Simulation summary

When gas-phase negative ion formation via e⁻ + TaCl4(O2CH) → TaCl3(O2CH)⁻ + Cl is calculated with PBE0-D3(BJ)//ωB97X-D3(BJ) (remark: not checked against measurements; a ground state's spin is unsure), the thermochemical threshold E_th(0 K) is 2.18 eV.

We ran LAK on r2SCAN geometries on an In atom (bonded to 5 O; 3.78 Å from the defect) at interstitial H (charge -1; as a hydroxyl; nearest metals Zn at 2.5 Å, In at 2.7 Å, Zn at 2.7 Å, In at 3.0 Å and Ga at 3.1 Å) in amorphous indium gallium zinc oxide with an atomic ratio of In:Ga:Zn = 2:2:1 (remark: such values missed their lab check, which had only other elements; a learned potential made the glass; metals trap two of the electrons, and in HSE06 such forms are almost never as stable as charge +1) and found that its indium-115 quadrupolar coupling C_Q is 96 MHz.

We ran PBEsol on r2SCAN+rVV10 geometries on a free-standing (211) film of 5 cation layers cut from antipolar orthorhombic (Pbca) Hf0.5Zr0.5O2 (indexed on a 10.0 × 5.2 × 5.1 Å cell, Hf and Zr in alternate planes, with 4 H2O taken up on each face per 90 Å² cell) (remark: not checked against measurements; sensitive to the arrangement of H) and found that its size of the vacuum-level shift from one face to the other is 0.34 eV.

When WF6/freestanding 1L-MoS2 with V_S in the top S plane at a concentration of 1 per 16 sites of that plane (coverage 0.72 per nm², intact) is calculated with ωB97M-V//r2SCAN+rVV10 (remark: not checked against measurements), the electronic adsorption energy ΔE_ads, exothermic negative is -0.35 eV.

When a F interstitial adjacent to a H interstitial in monoclinic hafnium(IV) oxide (charge 0, C1 symmetry, local vibrational mode: the highest of 2, mainly a stretch of O-H) is calculated with DFT-r2SCAN, the fraction of the mode's kinetic energy localized on the defect's H atom is 0.94 and the normalized kinetic energy distribution (KED) weight in the mode for a neighboring O atom 0.97 Å away from the defect's H is 0.06.

When polar orthorhombic (Pca21) ZrO2 with Sc on 6.25% of the cation sites and compensating vacancies on 1.56% of the O sites (clamped to the polar phase's (001) plane at -2% biaxial strain, in its own lowest orientation, one quasi-random Zr30Sc2O63 cell) is calculated with DFT-r2SCAN (remark: not checked against measurements), the total energy relative to the ferroelectric orthorhombic (Pca2_1) film is -23.8 meV per formula unit.

We ran ωB97X-D3(BJ) on gaseous TiCp2Cl⁺ (singlet, cation of: chlorobis(cyclopentadienyl)titanium) and found that its zero-point energy E_ZP is 4.732 eV.

When a W atom (in C4O4W; bonded to 4 C, and to 4 Ru of the surface) of the adsorbed product of the step W(CO)5* → W(CO)4* + CO* (earlier: W(CO)6 dissociates at its bond to CO) on bare (0001)-oriented ruthenium surface (coverage 0.99 per nm²) is calculated with r2SCAN on r2SCAN+rVV10 geometries (remark: the product may have lower forms), the Bader charge on W in the ground state is 1.39 e, the q_Bader(W) with the core hole (hole charge included) is 0.95 e and the adsorbate's uptake of Bader electrons in response to core ionisation (overstates the charge transfer) is 1.13.